Crystal; Space group; System; Method; Remark; Result
InGaZnO4 quenched into the amorphous state at 3 K ps⁻¹; -; "O atom (bonded to 1 In, 1 Ga and 1 Zn; 3.31 Å from the defect) at an O vacancy holding one H (charge -1; as H on metal; the missing O was bonded to 2 In, 1 Ga and 1 Zn; nearest metals In at 1.3 Å, In at 2.1 Å, Ga at 2.3 Å, Zn at 2.7 Å and Ga at 3.4 Å)"; HSE06 on r2SCAN geometries; "such values missed their lab check; a learned potential made the glass; metals trap two of the electrons, and in HSE06 such forms are almost never as stable as charge +1"; C_Q(¹⁷O) 4.42 MHz
gaseous BaI; -; name: barium monoiodide; binary-encounter-Bethe (BEB) theory on Hartree-Fock orbitals with an ωB97M-V threshold; "not checked against measurements; too low, as an outer core shell is left out"; "total cross section for ionization by electron impact at 50 eV 12.6 Å²; total cross section for ionization by electron impact at 70 eV 11.4 Å²; total cross section for ionization by electron impact at 100 eV 9.80 Å²; total cross section for ionization by electron impact at 200 eV 6.58 Å²; total cross section for ionization by electron impact at 500 eV 3.42 Å²; total cross section for ionization by electron impact at 1000 eV 1.97 Å²"
Ni2Si; Pnma, no. 62; Si-site vacancy; r2SCAN + dilute-defect thermodynamics with r2SCAN vibrations; this method missed its lab check on diffusion in compounds; "lg c_d at thermal equilibrium, 400 °C, stoichiometric material, c_d per lattice site -8.2; log10 of the equilibrium defect concentration per lattice site at 400 °C with 0.2 at.% excess Ni -5.3; log10 of the equilibrium defect concentration per lattice site at 400 °C with 0.2 at.% excess Si -16.9"
antipolar orthorhombic (Pbca) Hf0.5Zr0.5O2 with Y on 6.25% of the cation sites and compensating vacancies on 1.56% of the O sites; -; clamped to the polar phase's (111) plane at +2% biaxial strain, in its own lowest orientation, one quasi-random Hf15Zr15Y2O63 cell; DFT-LDA; not checked against measurements; "minimum pseudocubic lattice parameter 5.035 Å; intermediate-length cell edge in the pseudocubic setting 5.081 Å; longest edge of the pseudocubic cell 5.237 Å"
bare bixbyite Y2O3(111); -; "surface Y atom (bonded to 5 O, and to O of the adsorbate; 1.0 Å below the adsorbate-free surface's top heavy atom) beside reacted MoO2Cl2 (split into ClMoO2 (on O and Y) and Cl (on Y)), coverage 0.52 per nm²"; r2SCAN+rVV10; other products may be lower; "distance from Y to its nearest bonded O neighbour 2.16 Å; Y-O bond length (max) 2.41 Å; surface–adsorbate Y–O bond length 2.43 Å"
single Ga adatom on a free-standing pristine 1T-PtSe2 monolayer; -; at the top of the penetration barrier; r2SCAN+rVV10; -; energy required to deform the sheet 4.07 eV
the aqueous cleavage of the Si-C bond of Si(NH2)3-CH2SiH3 (a cluster model of SiCN) by F⁻; -; 3 further explicit waters, etchant at 1 mol/L, associative path; B3LYP-D4/C-PCM; this method missed its lab check; Gibbs free energy rise ΔG (25 °C, between the two barrier-defining points of ωB97M-V) 170.6 kJ/mol
wurtzite ZnO; P63mc; As on O's site, charge 0, spin 1/2, about Cs symmetry, nucleus: As with 4 Zn at 2.33 to 2.35 Å, part of the defect and with the most spin; DD-PBE0 on HSE06 geometries; -; "eQV_zz/h at the ⁷⁵As nucleus 264 MHz; Voronoi spin population of the atom 0.528 electrons"
PtAl; P213; free-standing 0.34 nm thick (110) film, 6 atomic layers, both faces Al-terminated and cut 0.65 Å above the next Al/Pt layer; r²SCAN; -; DOS at E_F 0.504 states/(eV atom)
t-ZrO2:Y (P42/nmc) with 6.25% Y on the cation sublattice and 1.56% charge-compensating V_O on the O sublattice; -; in-plane lattice fixed to the polar phase's (111) plane at -1% biaxial strain, most stable orientation of this phase, one Zr30Y2O63 special quasirandom structure; DFT-LDA; not checked against measurements; "minimum pseudocubic lattice parameter 5.031 Å; intermediate-length cell edge in the pseudocubic setting 5.043 Å; longest edge of the pseudocubic cell 5.106 Å"
the second transition state in the aqueous cleavage of the Si-N bond of Si(OSiH3)2(OH)-NHSiH3 (a cluster model of silicon oxynitride) by water (helped by H3PO4); -; "3 further explicit waters, etchant at 1 mol/L, associative path; at this point: H transfer"; B3LYP-D4/C-PCM; -; "Si–N distance to the leaving group 1.976 Å; magnitude of the imaginary frequency ν‡ 597 1/cm"
ZnO (P63mc) at a doping level of 1.2×10²¹ cm⁻³ (2.78% substitution of Zn by Be); -; ordered doping, neutral 3m-symmetry centers, lattice parameters constrained to those of the undoped r2SCAN crystal; r²SCAN; not checked against measurements; "average Be nearest-neighbor distance 1.715 Å; length of the shortest bond to beryllium 1.695 Å; maximum nearest-neighbor (NN) distance d_max of Be 1.721 Å; displacement of the Be atom from its ideal lattice site 0.02 Å; average first-nearest-neighbor (1NN) distance at the host site prior to substitution 1.973 Å"
an isolated pair of neutral N and Sr atoms; -; lowest electronic state found; scalar-relativistic r2SCAN; -; "highest occupied molecular orbital energy at a separation of 0.45 Å -3.69 eV; highest occupied molecular orbital energy at a separation of 0.5 Å -3.32 eV; highest occupied molecular orbital energy at a separation of 0.6 Å -2.82 eV; highest occupied molecular orbital energy at a separation of 0.7 Å -2.60 eV; highest occupied molecular orbital energy at a separation of 0.8 Å -2.54 eV; highest occupied molecular orbital energy at a separation of 0.9 Å -2.52 eV"
pair of neutral S and Zr atoms in vacuum; -; energetically most favorable electronic state identified; scalar-relativistic r2SCAN; -; "energy of the next electron configuration found above the lowest at 1 Å separation 0.46 eV; energy of the next electron configuration found above the lowest at 1.1 Å separation 0.14 eV; energy of the next electron configuration found above the lowest at 1.2 Å separation 0.05 eV; energy of the next electron configuration found above the lowest at 1.3 Å separation 0.09 eV; energy of the next electron configuration found above the lowest at 1.4 Å separation 0.05 eV; energy of the next electron configuration found above the lowest at 1.5 Å separation 0.26 eV"
amorphous Ta2O5; -; reaction Ta-O + HF → Ta-F + H-O of one molecule with one Ta-O bond, at one 2.06 Å bond picked for a low transition state, with the attacked Ta bonded to 5 O, and the leaving O to 2 Ta at an angle of 139° to the bond; PBE0-D3(BJ) on r2SCAN+rVV10 geometries; "barely checked against measurements; a learned potential made the glass; probably about 0.2 eV too low, to judge by coupled cluster on molecules; the search is unsure in glasses with a metal; the attacked bond doesn't fully break"; transition state energy E_TS (referenced to the free gas and pristine glass) -0.18 eV
SnRhHf; P-62m, no. 189; r2SCAN-optimized geometry; r2SCAN + spin-orbit coupling; -; "ballistic-limit conductance per cross-sectional area, current crossing the (0001) plane 0.493 ×10¹⁵ S/m²; ballistic-limit conductance per cross-sectional area, current crossing the (10-10) plane 0.0657 ×10¹⁵ S/m²; ballistic-limit conductance per cross-sectional area, current crossing the (11-20) plane 0.0647 ×10¹⁵ S/m²; ballistic-limit conductance per cross-sectional area, current crossing the (10-11) plane 0.430 ×10¹⁵ S/m²"
TS for gas-phase activation of Si2H6 by Ru(CH2CHCHCH2)(CO)2 via oxidative addition to form Ru(CH2CHCHCH2)(SiH3)2(CO)2; -; on the singlet potential energy surface; ωB97X-D3(BJ); -; "d(Si–Si) of the breaking bond 2.35 Å; MBO of the breaking Si–Si bond 0.86; Ru-Si distance (shorter forming bond) 2.80 Å; Ru-Si Mayer bond order (shorter forming bond) 0.25; Ru-Si distance (longer forming bond) 3.03 Å; Ru-Si Mayer bond order (longer forming bond) 0.16"
monoclinic HfO2; -; O-site vacancy adjacent to F at the O position, 4-fold Hf-coordinated O site (mean distance 2.20 Å) and 3-fold Hf-coordinated O site (mean distance 2.08 Å), total magnetic moment 1 μB for q = +2 and 0 μB for q = +1, metastable configuration for q = +2; r²SCAN; "the pair isn't bound at some charges; the host also self-traps holes; such energies were too low in their lab check"; "vertical optical emission energy, defect to valence band, charge +1 before capture 1.75 eV; vertical absorption energy for exciting a valence band electron to the defect at charge +2 3.62 eV"
reaction Al(iPr-amd)(C2H5)* → Al(iPr-amd)* + C2H5* on Al/Co-terminated CoAl(110); -; iPr-amd: N,N'-diisopropylacetamidinate; optB88-vdW//rev-vdW-DF2; the same calculation in rev-vdW-DF2 missed its lab check; E_TS − E_IS, with the adsorbed reactant as initial state 0.24 eV
RuAl; Pm-3m; In on Ru's site; RPBE; not checked against measurements; "relative formation energy of In (most stable site = 0) under extreme Ru-rich conditions, at which a native defect forms at no energy cost 1.05 eV; relative formation energy of In (most stable site = 0) under extreme Al-rich conditions, at which a native defect forms at no energy cost 0.00 eV; relative formation energy of In (most stable site = 0) at chemical potentials midway between the two limits 0.01 eV"
Ge; -; Ge interstitial, total magnetic moment 0 μB for q = +2 and 1 μB for q = +1; HSE; "one charge is never the lowest (negative U); one vibration describes it poorly; such values missed their lab check"; "Huang–Rhys factor for lattice relaxation after the charge-state change +1 → +2, evaluated in charge state +2 62; 1D effective phonon energy ħΩ, charge +2, +2/+1 CCD 17 meV; 1D effective phonon energy ħΩ, charge +1, +2/+1 CCD 10 meV"
SiHF3 adsorbed on Si-terminated NiSi2(111); -; -; rev-vdW-DF2; -; "ΔE_ZPE upon adsorption 0.02 eV; net charge of the adsorbed species by Bader analysis -0.05 e; work function change upon adsorption at one adsorbate per 1.15 nm² 0.16 eV; highest harmonic wavenumber of the adsorbate 2285 1/cm"
AlN; P63mc, no. 186; WZ structure, constant hydrostatic P = 8 GPa, tension ∥ [0001], other σ_ij relaxed, σ and ε referenced to the hydrostatic state at P; r²SCAN; -; "volume change at 15% tensile strain 11.0 %; volume change at 17.5% tensile strain 13.5 %; volume change at 20% tensile strain 16.1 %; volume change at 22.5% tensile strain 19.2 %"
substitutional Si atom in the top layer of Ru(10-11); -; -; BEEF-vdW on rescaled rev-vdW-DF2 geometries; the same calculation in rev-vdW-DF2 missed its lab check on pure metals; "substitutional energy of Si at the Ru site (μ_Si and μ_Ru from the pure solids) -1.70 eV; segregation energy relative to the equivalent site 4.4 Å below the surface (negative if this site is favored) -1.27 eV"
gas-phase reaction YCp2(SH) → YCp2 + SH; -; -; PBE0-D3(BJ); not checked against measurements; "DH_298 (bond dissociation enthalpy) 411.4 kJ/mol; reaction entropy at 298 K and 1 bar 146 J/(mol K)"
bare Cu(111) versus amorphous Al2O3 with 7.2 OH per nm²; -; initial uptake of trichloro(cyclopentadienyl)hafnium with no inhibitor, precursor at 10 Pa; transition-state theory on r2SCAN+rVV10 (no better than guessing on published processes); "this method missed its lab check on sticking probabilities; first steps on ideal surfaces, not a film's selectivity; one patch of a glass that a learned potential made; the limits are for a further step that takes 1 s or no time; the slab has a lower form; this approach missed its lab check on selectivity; uptake on Al2O3 may be too high"; "lower limit of log10 r_uptake(Cu(111)) − log10 r_uptake(Al2O3) at 150 °C -2.9; lower limit of log10 r_uptake(Cu(111)) − log10 r_uptake(Al2O3) at 250 °C -5.7; lower limit of log10 r_uptake(Cu(111)) − log10 r_uptake(Al2O3) at 350 °C -7.6; upper end of the range of log10(rate on Cu(111) / rate on Al2O3) for uptake at 150 °C 0.0; upper end of the range of log10(rate on Cu(111) / rate on Al2O3) for uptake at 250 °C 0.0; upper end of the range of log10(rate on Cu(111) / rate on Al2O3) for uptake at 350 °C 0.0"
CdSe; F-43m, no. 216; shifted (110) APB, after a lateral shift from the ideal structure; HSE06 on r2SCAN geometries; not checked against measurements; fault energy per unit area 297 mJ/m²
initially bare (110) surface of rutile TiO2 after exchanging 3.5 oxygen atoms per square nanometer for 2 bromine atoms apiece; -; removal of one surface atom as TiBr4(g), 1.15 nm² surface cell; RPBE//r2SCAN+rVV10; "not checked against measurements; an upper bound; sensitive to the slab's thickness"; energy of removal at the most favourable site found, using surface ligands where any are needed -1.35 eV
the reaction Mo(NH3)(CO)2* → Mo(NH3)(CO)* + CO* on Mo/N-terminated β-Mo2N(001); -; -; RPBE//rev-vdW-DF2; "this method puts whole depositions too far uphill; the surface itself rearranges"; reaction energy E_rxn, non-interacting separate adsorbates 0.51 eV
the reaction Al(CH3)F2* → Al(CH3)F* + F* on W(110); -; -; r2SCAN+rVV10//rev-vdW-DF2; this method puts whole depositions too far uphill; reaction energy E_rxn, non-interacting separate adsorbates 0.54 eV
solid molybdenum formation via MoCl4(g) + 2/3 B2H6(g) → Mo(s) + 4/3 BCl3(g) + 2 H2(g); -; -; ωB97M-V with measured sublimation enthalpies; this method missed its lab check; ΔH_r at 298 K -2.48 eV
InAuSr; Pnma, no. 62; r2SCAN-relaxed structure, b < a < c; r2SCAN + Boltzmann transport with a constant mean free path; not checked against measurements; "orbital contribution to the transverse MR ratio (3-axis avg., B·λ = 100 T·nm) 2.8 %; orbital contribution to the transverse MR ratio (3-axis avg., B·λ = 1000 T·nm) 67 %; longitudinal orbital magnetoresistance Δρ/ρ at Bℓ = 100 T nm, averaged over three axes 1.2 %; longitudinal orbital magnetoresistance Δρ/ρ at Bℓ = 1000 T nm, averaged over three axes 21 %"